formula & symmetry & case & method & remark & result \\
\hline
V$_3$Ni$_2$ & I4/mmm & - & PBEsol & - & ΔE$_f$ -0.17 eV per atom \\
Ti2Ir2Co2GaAl & P-4m2 & Nb substituting for Ti (site 1 of 2), 1 in 8 & r2SCAN & - & length of lattice vector a 4.251 Å; c lattice constant 6.021 Å; average distance from the dopant site to its 8 nearest neighbors 2.626 Å; atomic volume change ΔΩ/Ω$_0$ 0.930 % \\
Sr$_5$BiAs$_2$ & I4/mcm & - & PBEsol & - & DOS near E$_F$ (about ±0.4 eV) 0.312 states/eV per atom \\
MgCdSc3Ag & I4/mmm & - & MACE-MPA-0 (machine-learned potential) & - & bulk modulus B 59 GPa \\
Rh & Fm-3m & (001) surface, 17.0 Å film & WC & - & DOS near E$_F$ (about ±0.2 eV) 1.414 states/eV per atom \\
Ga$_7$As$_5$Sb$_2$ & Cm & Sb-site S (S$_{Sb}$) (site 1 of 2), site fraction 1/6 & r2SCAN & doubtful & substitutional energy -0.36 eV \\
Fe$_5$Ga(100) surface & C2/m & 6.9-Å-thick slab & r2SCAN & - & surface energy γ 2.46 J m-2 \\
Y3AuZn2 & P-3m1 & Cd substituting for Au, 1 in 6 & BEEF-vdW & - & DOS near E$_F$ (about ±0.4 eV) 0.881 states/eV per atom \\
Be$_6$NiZn & R$\bar{3}$m & - & HSE06 & - & calculated E$_g$ 0.00 eV \\
LaIrAuGa$_2$(100) surface & P4/nmm & 6.4-Å-thick slab & r2SCAN & - & DOS near E$_F$ (about ±0.2 eV) 0.543 states/eV per atom \\
Ga$_4$BP$_5$ & R3m & - & r²SCAN+SOC & - & harmonic mean of the directional hole effective masses 0.236 mₑ \\
Pt$_2$NiCuAl$_6$ & P3m1 & - & SevenNet-0 (machine-learned potential) & without LO-TO splitting & ω$_{max}$(Γ) 318 cm-1 \\